Computed values

- rhombohedral C1 In1 Ta2 in R-3m, rhombohedral, (0001)-oriented surface, slab: large: RPBE adsorption energy of CO by RPBE -0.01 eV
- rhombohedral Ca1 Te4 Y2 in R-3m, rhombohedral: HSE06 hybrid DFT calculated least direct gap 2.47 eV
- tetragonal Ba1 Ge1 O1 Zr2 in P4/nmm, tetragonal: r2SCAN meta-GGA volume 20.9 Å³/atom
- tetragonal Ag4 Na1 S10 Tl5 in I-4, tetragonal, V$_{\mathrm{Ag}}^{0}$ center, Ag-rich growth conditions: r2SCAN+rVV10 defect formation energy 1.20 eV
- SrAl2SiC in Cmcm: r2SCAN meta-GGA density 3.33 g/cm³, cohesive energy 4.30 eV/atom, states at Fermi level 0.254 per eV per atom
- triclinic barium pyroborate in P-1, triclinic: DFT (PBEsol) energy of formation -2.81 eV/atom
- orthorhombic O3 Ti1 Tl2 in Pnma, orthorhombic: HSE06 hybrid DFT volume 20.0 Å³/atom
- orthorhombic Sb4 Sr1 Ti3 in Fmmm, orthorhombic: r2SCAN meta-GGA bulk modulus 60 GPa
- monoclinic Li3 Mg2 O6 Ta1 in C2/m, monoclinic: r2SCAN meta-GGA volume 9.4 Å³/atom
- orthorhombic Al1 O32 Ti15 in Cmmm, orthorhombic: r2SCAN+U net moment 0.00 μB/atom
- rhombohedral C5 N4 Ta4 Zr5 in R-3m, rhombohedral: r2SCAN meta-GGA density 10.18 g/cm³, energy above competing phases 79 meV/atom, cohesive energy 7.75 eV/atom, states at Fermi level 0.25 per eV per atom
- K3AgMg4(PO4)4·4H2O in P1: r2SCAN meta-GGA calculated band gap with spin-orbit coupling 3.89 eV